Computed values

1. Fe3Sn (Fm-3m), no spin: DFT-r2SCAN energy difference E − E(FM start) 950.4 meV per Fe atom
2. Ge$_{5}$Si$_{9}$ (C2), +1.6% equibiaxial strain in (001), other strain components zero: DFT-r2SCAN reciprocal of the direction-averaged inverse hole effective mass 0.182 m_0, strain energy E$_{s}$ 7.141 meV atom⁻¹, average in-plane normal stress (+ tensile, − compressive) 3.296 GPa